a mean-field microkinetic model on rev-vdW-DF2 (worse than guessing on published processes) predicts that Mo(110) surface under thermal ALD of Mo with Mo(CH2CHCHCH2)3, O2 and H2 supplied in turn (doses: 10 Pa for 2 s then 100 Pa for 10 s then 100 Pa for 10 s, with 5 s purges) (remark: this model missed its lab check; depends on steps whose barriers are unknown; the precursor already loosens a ligand as it lands; the model has no sink for the precursor's carbon, so any that stays limits growth; saturation is unsure, as dense layers rebuild the surface; self-limited growth) has a net Mo growth per cycle (400 °C) of 1.3 atoms/nm². a mean-field microkinetic model on r2SCAN+rVV10//rev-vdW-DF2 (worse than guessing on published processes) predicts that thermal ALD of MoSi2 on Mo/Si-terminated tetragonal MoSi2(110) from MoO2Cl2, then Si2H6 (doses: 10 Pa for 2 s then 100 Pa for 10 s, with 5 s purges) (remark: this model missed its lab check; some by-products' volatility is assumed; no growth of MoSi2, with solid SiO2 favoured; that may be false, as this functional puts deposition too far uphill) has a net Mo growth per cycle (100 °C) of 0.00 atoms/nm², a net Si growth per cycle (100 °C) of 0.00 atoms/nm², a net Mo growth per cycle (300 °C) of 0.00 atoms/nm², a net Si growth per cycle (300 °C) of 0.00 atoms/nm², a net Mo growth per cycle (400 °C) of 0.00 atoms/nm² and a net Si growth per cycle (400 °C) of 0.00 atoms/nm².